Computed values

Within DFT-PBEsol, W3Si4 (I4/mmm) is found to have an electronic DOS in a window of about ±0.2 eV centered on the Fermi energy of 0.166 states/eV per atom, a shear modulus (VRH average) of 189.4 GPa, a modulus of elasticity (Hill average) of 452.0 GPa, an elastic stiffness constant C11 of 412.1 GPa, an elastic stiffness constant C12 of 163.8 GPa and an elastic stiffness constant C13 of 140.6 GPa.

intermetallic Ag₄Mg₅Ga (P4/mmm) was studied in DFT-PBEsol, where its formation energy per atom equals -0.22 eV/atom.

Within DFT (r2SCAN), Nb2O5 (C2/m) (+3% shear strain between [001] and [010]) is found to have a strain-induced change in total energy of 0.957 meV per atom and a shear stress of 0.595 GPa.

ordered GeSe₀.₇₅Te₀.₂₅ (Pm) (+1.6% uniaxial strain along [010]) was studied in GW (G0W0 from r2SCAN), where its computed VBM–CBM gap equals 1.03 eV.

Within M06-2X, ordered AlP₀.₅Sb₀.₅ (I4̄2d) is found to have a computed smallest direct gap of 3.693 eV.

Fe7Ga3 (C2/m) was studied in r2SCAN+rVV10, where its formation energy per atom equals -0.12 eV/atom.

scandium indium selenide (ScInSe₂) (R3̄m) was studied in hybrid DFT (HSE06), where its mean atomic volume equals 25.6 Å3/atom.

Mg₄N₂Se (Cmcm) was studied in PET-OMat-S (machine-learned potential) (remark: without LO-TO splitting), where its highest optical phonon frequency at Γ equals 591 1/cm.

TiPt₂SSe₅ (P3m1) was studied in r2SCAN+rVV10, where its formation energy per atom equals -0.73 eV/atom.

LaSeH (P6̄m2) was studied in WC, where its polycrystalline transverse sound velocity equals 2.873 km/s and its Debye characteristic temperature from elastic data equals 354.0 K.

intermetallic Ti₄CuNi (P4/mmm) was studied in DFT-PBEsol, where its lowest optical phonon frequency at Γ (imaginary shown as negative) equals 113.0 1/cm.

Within HSE06+D3, mercurous iodide (I4/mmm) (-2% biaxial strain in the (001) plane) is found to have a unit-cell edge length a of 4.946 Å, a c of 11.74 Å, a density of 7.574 g/cm^3, a mean nearest-neighbour distance of 2.688 Å, a distance from mercury to the closest atom in its first coordination shell of 2.627 Å and a d_max from Hg to its first coordination shell of 2.748 Å. Experiment gives unstrained HgI (moschelite, I4/mmm) a = 4.92, c = 11.6 Å. Experiment gives unstrained HgI (tetragonal, I4/mmm) a density of 7.7 g/cm³ (298 K).

Within DFT-PBEsol, intermetallic Co₂PtNi₃ (P3m1) (remark: doubtful) is found to have a magneto-crystalline anisotropy energy per atom (positive values indicate an easy axis) of 0.275 meV per atom and a K_MCA (> 0 for an easy axis) of 3.842 MJ/m³.

CrPS₂ (C2/m) was studied in r2SCAN+rVV10, where its electronic DOS in a window of about ±0.4 eV centered on the Fermi energy equals 0.266 states/eV per atom and its maximum atom-resolved spin moment equals 2.775 Bohr magnetons.

Within hybrid DFT (HSE06), Cs2Rb2KCuAs2 (R-3m) is found to have a conduction-band effective mass of 0.20 m_e.

Ca₂HfS₂Se₂ (I4/mmm) was studied in OFR2, where its computed smallest direct gap equals 0.579 eV.